{"compound": "oxygen vacancy (V_O) close to the interface between amorphous La2O3 and amorphous SiO2", "system": "a-SiO2 side, 3.3 Å from interface 2, site with 2 Si nearest neighbors", "method": "HISS", "remark": "one site in one model; a nearby site is lower; a lower state of another sort isn't counted; the same calculation in HSE06 missed its lab check", "defect level (+2/0) above EV of a-La2O3 [eV]": 1.58}
{"compound": "bare β-Si3N4(10-10)", "system": "O atom (in C2H3O2; bonded to C, and to Si of the surface; one of 2 alike) of reacted acetic acid (split into C2H3O2 (on Si) and H (on N)), coverage 0.76 per nm²", "method": "PBEsol ΔSCF on r2SCAN+rVV10 geometries", "remark": "its lab check passed, but had no case like this; other products may be lower; less sure, as electrons probably drifted into a level that the hole pulls down", "O 1s BE (vs. E_vac of the adsorbate-free surface, one-point calibration to experiment) [eV]": 540.26}
{"compound": "hydroxyl-covered monoclinic HfO2(-111) with OH densities of 2.3 nm⁻² (terminal) and 2.3 nm⁻² (bridging)", "system": "C atom (in C5H5Hf; bonded to H, 2 C and Hf; one of 5 alike) of the adsorbed product of the step O-H* + (O)2Hf(C5H5)(NMe2)* → (O)3Hf(C5H5)* + HNMe2 (earlier: HfCp(NMe2)3 binds at O-H and loses NMe2 as HNMe2, then the grafted group loses NMe2 as HNMe2 to another O-H), coverage 0.76 × 10¹⁴ cm⁻²", "method": "PBEsol ΔSCF on r2SCAN+rVV10 geometries", "remark": "not checked against measurements; the product may have lower forms", "C 1s core-level shift (CLS) referenced to the C atom with H, 2 C and Hf neighbors in an isolated HfCp(NMe2)3 molecule [eV]": 0.12}
{"compound": "clean (100) surface of MgO", "system": "ligand transfer O* + PCl3 → O-PCl2* + Cl*, which hands Cl to a top Mg atom (originally bonded to 5 O), periodic surface cell, 1.41 nm² in area", "method": "r2SCAN+rVV10", "d(Cl–Mg) of the new bond in the product [Å]": 2.37, "d(P–O) of the new bond in the product [Å]": 1.61}
{"compound": "perovskite BaZrO3 with 1 Zr replaced by Sc and 1 O by F in a supercell of 8 formula units", "system": "most stable configuration found, stress-free, Pm symmetry, pseudocubic setting (a ≤ b ≤ c)", "method": "DFT (LDA)", "remark": "not checked against measurements; includes local shifts around the defects", "avg. Zr polar shift ∥ a [Å]": 0.000, "average Zr polar off-centering along b [Å]": 0.024, "c component of the average Zr polar displacement [Å]": 0.000}
{"compound": "beta-gallium(III) oxide", "system": "Se_O defect, O site in a shell of 3 Ga, mean radius 1.91 Å, charge states +4 and +3 with net moments of 0 μB and 1 μB respectively, the +4 state being metastable", "method": "DFT-r2SCAN", "remark": "it has rearranged away from the named sites; one charge is never the lowest (negative U); an unsure charge correction; such energies were too low in their lab check", "vertical PL energy, conduction band electron captured by the defect at q = +4 [eV]": 0.53}
{"compound": "amorphous indium gallium oxide with an atomic In:Ga ratio of 1:2", "system": "Ga atom (bonded to 5 O; 3.71 Å from the defect) at an O vacancy holding one H (charge +1; as H on metal; the missing O was bonded to 1 In and 2 Ga; nearest metals Ga at 1.7 Å, In at 2.0 Å, Ga at 2.6 Å, Ga at 3.3 Å and In at 3.4 Å)", "method": "DFT-r2SCAN", "remark": "not checked against measurements; a learned potential made the glass; without the cell's charged background, about 0.2 eV higher per unit of positive charge; with the core hole its sign may differ", "initial-state chemical shift of the Ga 1s binding energy from its mean in the defect-free film [eV]": 0.71, "initial-state gallium 1s core-electron binding energy minus that of the same atom without the defect [eV]": 0.52}
{"compound": "diffusion of subsurface H toward the Al-terminated NiAl(100) surface", "system": "weakest-bound of 7 H adatoms per supercell (10.6 atoms/nm²), from its preferred site 2.15 to 4.3 Å below the surface to its preferred subsurface site in the top 2.15 Å, others still adsorbed", "method": "rev-vdW-DF2", "remark": "not checked against measurements", "overall barrier height excluding zero-point energy [eV]": 0.53, "zero-point energy (ZPE) contribution to the activation barrier [eV]": 0, "frequency factor at 300 °C [s⁻¹]": 8.1e+12}